DFT results

[r2SCAN+rVV10] hexagonal YSF(10-10)/cubic KMgF3(110): work of separation = 0.71 J/m², closest atomic contact across the interface = 1.87 angstrom, interface dipole (ID) = 1.37 eV
[HSE06 with spin–orbit coupling] Hg0.5Mg0.5Te/Hg0.1875Mg0.8125Te on CdTe(001): conduction band offset E_c(Hg0.1875Mg0.8125Te) − E_c(Hg0.5Mg0.5Te) = 0.502 eV, valence band offset E_v(Hg0.5Mg0.5Te) − E_v(Hg0.1875Mg0.8125Te) = 0.343 eV, calculated bandgap of Hg0.5Mg0.5Te = 1.164 eV, calculated bandgap of Hg0.1875Mg0.8125Te = 2.010 eV
[r2SCAN+rVV10 with HSE06 band edges] orthorhombic MgTi2O5(001)/orthorhombic SiSe2(100) heterojunction: valence band offset E_v(MgTi2O5) − E_v(SiSe2) = 0.16 eV, conduction band offset E_c(MgTi2O5) − E_c(SiSe2) = 1.95 eV
[r2SCAN with HSE06 band edges] MoB on InP(001) (remark: this method failed its lab check): electron injection barrier = 0.34 eV, hole injection barrier = 1.00 eV